rev-vdW-DF2 predicts that the band of the Si-O stretch of OH bonded to Mg and Si (one mode per cell) at the reacting site after the step O-SiMe3* + MgCp2 → O-Mg(C5H5)* + Si(C5H5)Me3 (earlier: SiMe3(NMe2) binds at O-H and loses NMe2 as HNMe2) on alpha-cristobalite SiO2 (101) surface carrying 4.9 × 10¹⁴ single silanols/cm² (A_cell = 1.6 nm²) (remark: not checked against measurements; the product may have lower forms) has an out-of-plane IR intensity per cell of 58 km/mol.